First-principles data

With r²SCAN, we obtain for hafnium replacing cadmium (Hf_Cd) in chalcopyrite CdGeP2 (space group I-42d, tetragonal) (1 out of 16) a net spin magnetisation per cell of 2 Bohr magnetons and a highest spin magnetic moment among all atomic sites of 0.558 Bohr magnetons.

With LDA, we obtain for cesium replacing barium (Cs_Ba) in Y2BaO4 (space group Fd-3m, cubic) (1 out of 8) a substitution energy E_sub of 5.0 eV.